compound  case  functional  remark  result
gas-phase reaction C6H5NH2 + cyclo[NHSiH2NHSiH2] → C6H5NHSiH2NHSiH2NH2  second reactant: a molecular model of a silazane ring of two Si; surface modeled: silicon nitride  transition-state theory with Eckart tunneling on ωB97M-V//ωB97X-D3(BJ)  not checked against measurements; a structure keeps a stray imaginary mode  high-pressure-limit log₁₀(reaction efficiency per collision) at 100 °C -15.1; high-pressure-limit log₁₀(reaction efficiency per collision) at 200 °C -13.3; high-pressure-limit log₁₀(reaction efficiency per collision) at 300 °C -12.1; high-pressure-limit log₁₀(reaction efficiency per collision) at 400 °C -11.2
homogeneous gas reaction in which GeCl4 and BH3 swap ligands to yield GeHCl3 and BH2Cl  -  transition-state theory with Eckart tunneling on ωB97M-V//ωB97X-D3(BJ)  not checked against measurements  high-pressure-limit log₁₀(reaction efficiency per collision) at 100 °C -10.6; high-pressure-limit log₁₀(reaction efficiency per collision) at 200 °C -9.1; high-pressure-limit log₁₀(reaction efficiency per collision) at 300 °C -8.2; high-pressure-limit log₁₀(reaction efficiency per collision) at 400 °C -7.5
gas-phase reaction CH3CH2SH + Si(NH2)4 → NH3 + Si(NH2)3(SCH2CH3)  second reactant: a molecular model of an amino group; surface modeled: silicon nitride  transition-state theory with Eckart tunneling on ωB97M-V//ωB97X-D3(BJ)  not checked against measurements; part of the path wasn't followed, so the barrier may be higher  high-pressure-limit log₁₀(reaction efficiency per collision) at 100 °C -17.0; high-pressure-limit log₁₀(reaction efficiency per collision) at 200 °C -14.6; high-pressure-limit log₁₀(reaction efficiency per collision) at 300 °C -13.1; high-pressure-limit log₁₀(reaction efficiency per collision) at 400 °C -12.0
gas-phase silyl group transfer between SiCl4 and SiH4 producing SiH3SiCl3 and HCl  -  transition-state theory with Eckart tunneling on ωB97M-V//ωB97X-D3(BJ)  not checked against measurements  high-pressure-limit log₁₀(reaction efficiency per collision) at 100 °C -41.5; high-pressure-limit log₁₀(reaction efficiency per collision) at 200 °C -33.4; high-pressure-limit log₁₀(reaction efficiency per collision) at 300 °C -28.1; high-pressure-limit log₁₀(reaction efficiency per collision) at 400 °C -24.3
the gas-phase oxidative addition Ru(PhEt) + CH3OH → RuH(CH3O)(PhEt)  PhEt: ethylbenzene  transition-state theory with Eckart tunneling on ωB97M-V//ωB97X-D3(BJ) (ωB97X-V for some structures)  this method missed its lab check on rates; needs a change of spin, so may be far slower; may be far slower at low pressure  log10 of the ratio of the singlet-path reaction rate to the collision rate at 100 °C in the high-pressure limit -6.7; log10 of the ratio of the singlet-path reaction rate to the collision rate at 200 °C in the high-pressure limit -6.7; log10 of the ratio of the singlet-path reaction rate to the collision rate at 300 °C in the high-pressure limit -6.6; log10 of the ratio of the singlet-path reaction rate to the collision rate at 400 °C in the high-pressure limit -6.6
the gas-phase ligand exchange Rh(CH2CHCH2)3 + SiH2Cl2 → RhH(CH2CHCH2)2 + SiHCl2CH2CHCH2  -  transition-state theory with Eckart tunneling on ωB97M-V//ωB97X-D3(BJ)  not checked against measurements; part of the path wasn't followed, so the barrier may be higher  high-pressure-limit log₁₀(reaction efficiency per collision) at 100 °C -16.6; high-pressure-limit log₁₀(reaction efficiency per collision) at 200 °C -14.4; high-pressure-limit log₁₀(reaction efficiency per collision) at 300 °C -12.9; high-pressure-limit log₁₀(reaction efficiency per collision) at 400 °C -11.9
pristine W(110)  reaction Mo(CO)6 → Mo(CO)5* + CO* at a full inhibitor layer of 1-hexyne (bound by BuCCH → C6H9* + ½ H2; 5.4 per nm²), less one molecule per cell,, 1.48 nm² supercell, gas pressure 10 Pa  transition-state theory on optB88-vdW//r2SCAN+rVV10  not checked against measurements; a structure isn't fully relaxed; an upper limit; from a constrained structure, not a true saddle; other bonds change too; the top may be a constrained point on the way into the layer; the true top may be higher; with estimated vibrations  log10 of the reaction probability at 250 °C -23.8
the gas-phase silylation SiH2Cl2 + Si2H6 → SiH3SiHCl2 + SiH4  -  transition-state theory with Eckart tunneling on ωB97M-V//ωB97X-D3(BJ)  not checked against measurements  high-pressure-limit log₁₀(reaction efficiency per collision) at 100 °C -40.6; high-pressure-limit log₁₀(reaction efficiency per collision) at 200 °C -33.2; high-pressure-limit log₁₀(reaction efficiency per collision) at 300 °C -28.3; high-pressure-limit log₁₀(reaction efficiency per collision) at 400 °C -24.8
gas-phase abstraction reaction of In(CH3)3 with OH to give In(CH2)(CH3)2 and H2O  -  transition-state theory with Eckart tunneling on ωB97M-V//ωB97X-D3(BJ)  in ωB97M-V at 300 °C it's limited by collisions, so only an upper bound; overstated, as the saddle lies below the reactants  high-pressure-limit log₁₀(reaction efficiency per collision) at 100 °C 0.0; high-pressure-limit log₁₀(reaction efficiency per collision) at 200 °C 0.0; high-pressure-limit log₁₀(reaction efficiency per collision) at 300 °C -0.1; high-pressure-limit log₁₀(reaction efficiency per collision) at 400 °C -0.3
homogeneous gas reaction in which MoO2Br2 and SiH2Cl2 swap ligands to yield MoH(O)2Br and SiHBrCl2  -  transition-state theory with Eckart tunneling on ωB97M-V//ωB97X-D3(BJ)  not checked against measurements  high-pressure-limit log₁₀(reaction efficiency per collision) at 100 °C -21.0; high-pressure-limit log₁₀(reaction efficiency per collision) at 200 °C -17.8; high-pressure-limit log₁₀(reaction efficiency per collision) at 300 °C -15.7; high-pressure-limit log₁₀(reaction efficiency per collision) at 400 °C -14.2
gas-phase oxidative addition Ru(C2H5)Cp(CO) + SiH2Cl2 → RuH(SiHCl2)(C2H5)Cp(CO)  -  transition-state theory with Eckart tunneling on ωB97M-V//ωB97X-D3(BJ)  this method missed its lab check on rates; may be far slower at low pressure  high-pressure-limit log₁₀(reaction efficiency per collision) at 100 °C -11.1; high-pressure-limit log₁₀(reaction efficiency per collision) at 200 °C -10.0; high-pressure-limit log₁₀(reaction efficiency per collision) at 300 °C -9.2; high-pressure-limit log₁₀(reaction efficiency per collision) at 400 °C -8.7
the gas-phase ligand exchange Rh(CH2CHCH2)(CO)2 + SiH3N(CH3)2 → Rh(N(CH3)2)(CO)2 + SiH3CH2CHCH2  -  transition-state theory with Eckart tunneling on ωB97M-V//ωB97X-D3(BJ)  not checked against measurements  high-pressure-limit log₁₀(reaction efficiency per collision) at 100 °C -25.2; high-pressure-limit log₁₀(reaction efficiency per collision) at 200 °C -21.5; high-pressure-limit log₁₀(reaction efficiency per collision) at 300 °C -19.0; high-pressure-limit log₁₀(reaction efficiency per collision) at 400 °C -17.2
pristine Mo(110)  reaction MoO2Cl2 → MoO2Cl* + Cl* at a full inhibitor layer of benzenethiol (bound by PhSH → C6H5* + S* + ½ H2; 2.0 per nm²), 1.54 nm² supercell, gas pressure 10 Pa  transition-state theory on optB88-vdW//r2SCAN+rVV10  not checked against measurements; an upper limit; with estimated vibrations  log10 of the reaction probability at 400 °C 0.0
homogeneous gas reaction SiBr4 + SiH2 → SiH2BrSiBr3 (bond insertion)  -  transition-state theory with Eckart tunneling on ωB97M-V//ωB97X-D3(BJ)  this method missed its lab check on rates; overstated, as the saddle lies below the reactants; may be far slower at low pressure  high-pressure-limit log₁₀(reaction efficiency per collision) at 100 °C -2.8; high-pressure-limit log₁₀(reaction efficiency per collision) at 200 °C -3.1; high-pressure-limit log₁₀(reaction efficiency per collision) at 300 °C -3.3; high-pressure-limit log₁₀(reaction efficiency per collision) at 400 °C -3.4
bare Ru(0001)  reaction [C4H10O3P]H* + MoCl5 → [C4H10O3P]MoCl4* + HCl at a full inhibitor layer of butylphosphonic acid (bound by BuPO3H2 → PC4H10O3* + ½ H2; 5.7 per nm²), 1.57 nm² cell, gas at 10 Pa  transition-state theory on optB88-vdW//r2SCAN+rVV10  not checked against measurements; each molecule is taken to wait as the bound ion; from a constrained structure, not a true saddle; the reference layer relaxed to a lower form; with estimated vibrations  log10 of the reaction probability at 400 °C -25.6
amorphous SiO2 surface bearing 4.1 OH groups per nm²  reaction [C4H12NSi]* + Mo(C6H6)2 → [C4H12NSi]Mo(C6H6)* + C6H6 at a full inhibitor layer of bis(dimethylamino)dimethylsilane (bound by SiMe2(NMe2)2 + H* → SiC4H12N* + C2H7N; 2.1 per nm²), 1.45 nm² supercell, gas pressure 10 Pa  transition-state theory on rev-vdW-DF2//r2SCAN+rVV10  not checked against measurements; a structure isn't fully relaxed; from a constrained structure, not a true saddle; one patch of a glass that a learned potential made; the slab has a lower form; with estimated vibrations  log10 of the reaction probability at 250 °C -19.8
the gas-phase reaction Hf(CH3)2Cp2 + Si(OH)2(OSiH3)2 → Hf(OSi(OH)(OSiH3)2)(CH3)Cp2 + CH4  second reactant: a molecular model of a geminal silanol; surface modeled: silica  transition-state theory with Eckart tunneling on ωB97M-V//ωB97X-D3(BJ)  not checked against measurements  high-pressure-limit log₁₀(reaction efficiency per collision) at 100 °C -9.1; high-pressure-limit log₁₀(reaction efficiency per collision) at 200 °C -9.0; high-pressure-limit log₁₀(reaction efficiency per collision) at 300 °C -9.0; high-pressure-limit log₁₀(reaction efficiency per collision) at 400 °C -9.0
the gas-phase silylation BCl3 + Si2H6 → BCl2SiH3 + SiH3Cl  -  transition-state theory with Eckart tunneling on ωB97M-V//ωB97X-D3(BJ)  not checked against measurements  high-pressure-limit log₁₀(reaction efficiency per collision) at 100 °C -26.6; high-pressure-limit log₁₀(reaction efficiency per collision) at 200 °C -22.1; high-pressure-limit log₁₀(reaction efficiency per collision) at 300 °C -19.1; high-pressure-limit log₁₀(reaction efficiency per collision) at 400 °C -17.0
the gas-phase ligand exchange Nb((CH3)3CN)(N(CH3)2)3 + BH3 → NbH((CH3)3CN)(N(CH3)2)2 + BH2N(CH3)2  -  transition-state theory with Eckart tunneling on ωB97M-V//ωB97X-D3(BJ)  not checked against measurements; in ωB97M-V at 300 °C it's limited by collisions, so only an upper bound; overstated, as the saddle lies below the reactants; a second search found a slower path, over a saddle  high-pressure-limit log₁₀(reaction efficiency per collision) at 100 °C 0.0; high-pressure-limit log₁₀(reaction efficiency per collision) at 200 °C 0.0; high-pressure-limit log₁₀(reaction efficiency per collision) at 300 °C 0.0; high-pressure-limit log₁₀(reaction efficiency per collision) at 400 °C 0.0
bare C54-TiSi2(001) slab  reaction MoOCl4 → MoOCl2* + Cl* + Cl* (in which further bonds part too), 1.57 nm² supercell, gas pressure 10 Pa  transition-state theory on optB88-vdW//r2SCAN+rVV10  r2SCAN+rVV10 missed its lab check on sticking probabilities; a lower, reacted state exists; an upper limit; no saddle was found; other bonds change too; the slab has a lower form  log10 of the reaction probability at 250 °C 0.0
addition channel of the gas-phase MoO2Cl2 + NH3 reaction leading to MoO(NH2)(OH)Cl2  -  transition-state theory with Eckart tunneling on ωB97M-V//ωB97X-D3(BJ)  not checked against measurements; may be far slower at low pressure  high-pressure-limit log₁₀(reaction efficiency per collision) at 100 °C -18.4; high-pressure-limit log₁₀(reaction efficiency per collision) at 200 °C -15.5; high-pressure-limit log₁₀(reaction efficiency per collision) at 300 °C -13.6; high-pressure-limit log₁₀(reaction efficiency per collision) at 400 °C -12.2
gas-phase reaction HfI4 + Si(NH2)4 → Hf(NHSi(NH2)3)I3 + HI  second reactant: a molecular model of an amino group; surface modeled: silicon nitride  transition-state theory with Eckart tunneling on ωB97M-V//ωB97X-D3(BJ)  not checked against measurements; the pair has a much lower bound form, so the molecule may stay on the site instead; another of the model's groups binds in the highest saddle, which may lie too low; overstated, as the saddle lies below the reactants; the pair may be trapped as a complex  high-pressure-limit log₁₀(reaction efficiency per collision) at 100 °C -2.6; high-pressure-limit log₁₀(reaction efficiency per collision) at 200 °C -3.3; high-pressure-limit log₁₀(reaction efficiency per collision) at 300 °C -3.7; high-pressure-limit log₁₀(reaction efficiency per collision) at 400 °C -3.9
vapor-phase conversion of IrH(CO)3 into IrH2Cl(CO)3 via HCl oxidative addition  -  transition-state theory with Eckart tunneling on ωB97M-V//ωB97X-D3(BJ)  this method missed its lab check on rates; may be far slower at low pressure  high-pressure-limit log₁₀(reaction efficiency per collision) at 100 °C -9.4; high-pressure-limit log₁₀(reaction efficiency per collision) at 200 °C -8.2; high-pressure-limit log₁₀(reaction efficiency per collision) at 300 °C -7.5; high-pressure-limit log₁₀(reaction efficiency per collision) at 400 °C -6.9
gas-phase reaction Ru(dmbd)(CO)2 + Si(NH2)4 → RuH(NHSi(NH2)3)(dmbd)(CO)2  second reactant: a molecular model of an amino group; surface modeled: silicon nitride; dmbd: 2,3-dimethylbutadiene  transition-state theory with Eckart tunneling on ωB97M-V//ωB97X-D3(BJ)  not checked against measurements; the pair has a much lower bound form, so the molecule may stay on the site instead; part of the path wasn't followed, so the barrier may be higher  high-pressure-limit log₁₀(reaction efficiency per collision) at 100 °C -16.0; high-pressure-limit log₁₀(reaction efficiency per collision) at 200 °C -14.0; high-pressure-limit log₁₀(reaction efficiency per collision) at 300 °C -12.7; high-pressure-limit log₁₀(reaction efficiency per collision) at 400 °C -11.7